| crystal | case | functional | remark | result |
|---|---|---|---|---|
| amorphous InGaZnO4 quenched at 270 K/ps | H atom (of a hydroxyl; nearest O at 0.966 and 2.62 Å; its O has Zn at 2.05 Å (which has 4 O), In at 2.22 Å (5 O), In at 2.25 Å (6 O)) at interstitial H (charge +1; as a hydroxyl; nearest metals Zn at 2.5 Å, In at 2.8 Å, In at 2.8 Å, Ga at 3.0 Å and In at 3.1 Å) | DFT (r2SCAN) | such values missed their lab check, which had only other elements; a learned potential made the glass | ²H quadrupolar coupling constant (C_Q) 0.301 MHz; quadrupolar asymmetry 0.02 |
| a-SiO2 (4.1 OH/nm²) | reaction MoF6 → MoF5* + F* at a full inhibitor layer of butylphosphonic acid (bound by BuPO3H2 + OH* → PC4H10O3* + H2O; 3.4 per nm²), A = 1.45 nm² per cell | r²SCAN+rVV10 | an unconfirmed saddle; one patch of a glass that a learned potential made; the slab has a lower form | reacting Mo-O distance at the transition state 2.22 Å; reacting F-Si distance at the transition state 2.07 Å; reacting Mo-F distance at the transition state 2.04 Å; reacting O-Si distance at the transition state 1.85 Å |